Calculated properties

HSE predicts that tetragonal Rb2CuBr7 (I4/mmm) (remark: doubtful) has a reciprocal of the direction-averaged inverse hole effective mass of 1.028 mₑ. r2SCAN+rVV10 predicts that NiPt3O8 (P-3m1) (+2.25% biaxial strain in the (0001) plane) has a perpendicular strain ε⊥ along the (0001) normal of -2.898 %. DFT-LDA predicts that tetragonal LaPd4Al2 (I4/mmm) has an average DOS within approximately ±0.2 eV of the Fermi level of 0.468 states/eV per atom. GGA-PBEsol predicts that orthorhombic In7Pb5 (Pmm2) has an atomic volume of 28 Å3/atom. rev-vdW-DF2 gives HfZrPtS6 (P3m1) an atomic volume of 21 Å3/atom. EAM (force field) predicts that orthorhombic Fe3Co4Ni5 (Pmm2) (+1.5% biaxial strain in the (001) plane) has a strain energy per atom of 1.630 meV atom⁻¹ and an average in-plane stress (σxx + σyy)/2 (tensile > 0) of 1.450 GPa. r²SCAN gives cubic Ba2SrUO6 (Fm-3m) (remark: doubtful) a reciprocal of the direction-averaged inverse hole effective mass of 1.508 mₑ. r2SCAN+rVV10 gives tetragonal TiIr (P4/mmm) (+1.6% uniaxial strain along [110], other dimensions held) an average DOS within approximately ±0.2 eV of the Fermi level of 0.886 states/eV per atom, an average Fermi velocity of 4.377 10⁵ m/s, a strain energy per atom of 3.864 meV atom⁻¹ and an applied uniaxial stress (σ > 0 for tension) of 5.221 GPa. HSE gives tetragonal TiSiO4 (I41/a) a theoretical Eg of 4.2 eV. GGA-PBEsol predicts that orthorhombic Ag2SbOF5 (Imm2) has an effective mass of electrons of 0.52 mₑ. MACE-MPA-0 (machine-learned potential) gives V2RhNi8 (C2/m) a heat of formation of -0.2 eV/atom. Measurements on Al (Fm-3m) at ambient pressure find a band gap of 0 eV (a metal, no gap). HSE gives Al (Im-3m) (at 2.5 GPa) a theoretical Eg of 0.0 eV. rev-vdW-DF2 predicts that C6H2B2F2Se4 (P-1) has an atomic volume of 16 Å3/atom. GGA-PBEsol predicts that hexagonal Hf2ZrMo3N6 (P-62m) has an average DOS within approximately ±0.4 eV of the Fermi level of 0.298 states/eV per atom. HSEsol predicts that orthorhombic ZnSnO2 (Imma) has a theoretical Eg of 2.1 eV. HSE gives AlVNb2O8 (Cm) (spins alternating (110) planes) a theoretical Eg of 3.0 eV.